DFT results

orthorhombic Pd$_5$Cu$_2$Sb (palladium copper antimonide) [No. 69], Bi$_{\mathrm{Sb}}$ center, on 1 of 4 sublattice sites by HSE -> average DOS within approximately ±0.4 eV of the Fermi level 0.304 states/eV per atom
rhombohedral Mn$_6$SiGe$_3$ [No. 160] by GGA-PBEsol -> average DOS within approximately ±0.4 eV of the Fermi level 0.967 states/eV per atom, spin polarization around the Fermi energy 40.69 %, max. atomic spin moment m$_s$ 1.088 Bohr magnetons, mixing energy relative to Mn$_3$Ge$_2$ and Mn$_3$Si$_2$ in the R$\bar{3}$m structure -3.027 meV atom⁻¹